| crystal | functional | r_rms [nm] |
|---|---|---|
| +0.6%-strained Si:Al with a doping concentration of 1×10¹⁷ cm⁻³ | effective-mass theory with HSE06 parameters | 2.64 |
| Si with 4×10¹⁴ cm⁻³ Ga at +0.32% strain | effective-mass theory with HSE06 parameters | 2.39 |
| GaP with 1×10¹³ cm⁻³ Mg at +0.42% strain | effective-mass theory with HSE06 parameters | 2.49 |